Computed values

Crystal	Functional	Remark	Result
cubic K$_2$S (110)/tetragonal CuInSe$_2$ (110) interface, lattice match 2	r²SCAN+rVV10 with HSE06 band edges	-	band offset VBM(K$_2$S) − VBM(CuInSe$_2$) -0.735 eV; band offset CBM(K$_2$S) − CBM(CuInSe$_2$) 1.88 eV
F-43m SiC(110) on Fm-3m BaS(100)	r²SCAN+rVV10 with HSE06 band edges	-	band offset VBM(SiC) − VBM(BaS) 0.959 eV; band offset CBM(SiC) − CBM(BaS) 0.118 eV
rhombohedral CaCN$_2$ (11-20)/cubic BaSnO$_3$ (110) interface	r²SCAN+rVV10 with HSE06 band edges	-	band offset VBM(CaCN$_2$) − VBM(BaSnO$_3$) 1.32 eV; band offset CBM(CaCN$_2$) − CBM(BaSnO$_3$) 3.59 eV
cubic Si (110)/monoclinic La$_2$Si$_2$O$_7$ (011) interface	r²SCAN+rVV10 with HSE06 band edges	-	band offset VBM(Si) − VBM(La$_2$Si$_2$O$_7$) 2.52 eV; band offset CBM(Si) − CBM(La$_2$Si$_2$O$_7$) -3.31 eV
P63mc InN(11-20) on P-4m2 InGaP2(100) [zincblende (110)]	r²SCAN+rVV10 with HSE06 band edges	-	band offset VBM(InN) − VBM(InGaP$_2$) -0.544 eV; band offset CBM(InN) − CBM(InGaP$_2$) -1.64 eV
rhombohedral LiTaO$_3$ (11-20)/monoclinic Zn$_2$V$_2$O$_7$ (111) interface	r²SCAN+rVV10 with HSE06 band edges	-	band offset VBM(LiTaO$_3$) − VBM(Zn$_2$V$_2$O$_7$) -0.717 eV; band offset CBM(LiTaO$_3$) − CBM(Zn$_2$V$_2$O$_7$) 1.07 eV
trigonal Ba$_3$MgNb$_2$O$_9$ (10-12)/tetragonal CuInS$_2$ (101) interface	r²SCAN+rVV10 with HSE06 band edges	-	band offset VBM(Ba$_3$MgNb$_2$O$_9$) − VBM(CuInS$_2$) -2.33 eV; band offset CBM(Ba$_3$MgNb$_2$O$_9$) − CBM(CuInS$_2$) 0.737 eV
cubic Ag$_2$O (100)/rhombohedral MgCO$_3$ (10-14) interface	r²SCAN+rVV10 with HSE06 band edges	-	band offset VBM(Ag$_2$O) − VBM(MgCO$_3$) 2.54 eV; band offset CBM(Ag$_2$O) − CBM(MgCO$_3$) -3.58 eV
orthorhombic Sr$_2$Sn (001)/cubic Xe (100) interface	r²SCAN+rVV10 with HSE06 band edges	-	band offset VBM(Sr$_2$Sn) − VBM(Xe) 5.80 eV; band offset CBM(Sr$_2$Sn) − CBM(Xe) -0.640 eV
orthorhombic SiSe$_2$ (110)/cubic Ge (100) interface	r²SCAN+rVV10 with HSE06 band edges	-	band offset VBM(SiSe$_2$) − VBM(Ge) -2.31 eV; band offset CBM(SiSe$_2$) − CBM(Ge) -0.327 eV
I-4 ZnGa2Se4(100) on P63mc GaN(11-20)	r²SCAN+rVV10 with HSE06 band edges	-	band offset VBM(ZnGa$_2$Se$_4$) − VBM(GaN) -0.963 eV; band offset CBM(ZnGa$_2$Se$_4$) − CBM(GaN) -1.73 eV
R-3 MgTiO3(01-12) on R-3c Al6Ge5(10-11)	r²SCAN+rVV10 with HSE06 band edges	-	band offset VBM(MgTiO$_3$) − VBM(Al$_6$Ge$_5$) -4.05 eV; band offset CBM(MgTiO$_3$) − CBM(Al$_6$Ge$_5$) 0.408 eV
P4/nmm BaHfN2(001) on F-43m GaAs(100)	r²SCAN+rVV10 with HSE06 band edges	-	band offset VBM(BaHfN$_2$) − VBM(GaAs) -0.720 eV; band offset CBM(BaHfN$_2$) − CBM(GaAs) 0.116 eV
orthorhombic CaCl$_2$ (100)/cubic GaAs (110) interface, lattice match 2	r²SCAN+rVV10 with HSE06 band edges	-	band offset VBM(CaCl$_2$) − VBM(GaAs) -3.72 eV; band offset CBM(CaCl$_2$) − CBM(GaAs) 2.02 eV
monoclinic LuTaO$_4$ (11-1)/orthorhombic CaBr$_2$ (010) interface, lattice match 2	r²SCAN+rVV10 with HSE06 band edges	-	band offset VBM(LuTaO$_4$) − VBM(CaBr$_2$) -1.00 eV; band offset CBM(LuTaO$_4$) − CBM(CaBr$_2$) -1.18 eV
cubic InP (110)/hexagonal WSe$_2$ (0001) interface	r²SCAN+rVV10 with HSE06 band edges	-	band offset VBM(InP) − VBM(WSe$_2$) -0.334 eV; band offset CBM(InP) − CBM(WSe$_2$) -0.367 eV
rhombohedral Sr$_3$V$_2$O$_8$ (0001)/cubic Si (110) interface, lattice match 3	r²SCAN+rVV10 with HSE06 band edges	-	band offset VBM(Sr$_3$V$_2$O$_8$) − VBM(Si) -0.778 eV; band offset CBM(Sr$_3$V$_2$O$_8$) − CBM(Si) 3.34 eV
tetragonal ZnSnAs$_2$ (101)/cubic Li$_2$O (111) interface	r²SCAN+rVV10 with HSE06 band edges	-	band offset VBM(ZnSnAs$_2$) − VBM(Li$_2$O) 1.53 eV; band offset CBM(ZnSnAs$_2$) − CBM(Li$_2$O) -4.49 eV
rhombohedral GeSb$_2$Te$_4$ (0001)/rhombohedral CaPdF$_6$ (01-12) interface	r²SCAN+rVV10 with HSE06 band edges	-	band offset VBM(GeSb$_2$Te$_4$) − VBM(CaPdF$_6$) 4.09 eV; band offset CBM(GeSb$_2$Te$_4$) − CBM(CaPdF$_6$) -0.118 eV
monoclinic GdTaO$_4$ (010)/cubic ZnS (110) interface	r²SCAN+rVV10 with HSE06 band edges	4f levels left out	band offset VBM(GdTaO$_4$) − VBM(ZnS) -2.26 eV; band offset CBM(GdTaO$_4$) − CBM(ZnS) -0.0584 eV
cubic ZnS (110)/tetragonal Rb$_2$HgO$_2$ (001) interface, lattice match 2	r²SCAN+rVV10 with HSE06 band edges	-	band offset VBM(ZnS) − VBM(Rb$_2$HgO$_2$) -2.68 eV; band offset CBM(ZnS) − CBM(Rb$_2$HgO$_2$) -2.67 eV
F-43m SiC(110) on I-42d AgAlTe2(110)	r²SCAN+rVV10 with HSE06 band edges	-	band offset VBM(SiC) − VBM(AgAlTe$_2$) -0.874 eV; band offset CBM(SiC) − CBM(AgAlTe$_2$) -0.612 eV
Fm-3m PbF2(111) on Cmc21 Ag5SbS4(110)	r²SCAN+rVV10 with HSE06 band edges	-	band offset VBM(PbF$_2$) − VBM(Ag$_5$SbS$_4$) -1.87 eV; band offset CBM(PbF$_2$) − CBM(Ag$_5$SbS$_4$) 2.08 eV
cubic GaSb (110)/cubic DyNiSb (110) interface	r²SCAN+rVV10 with HSE06 band edges	4f levels left out	band offset VBM(GaSb) − VBM(DyNiSb) -0.214 eV; band offset CBM(GaSb) − CBM(DyNiSb) -0.0313 eV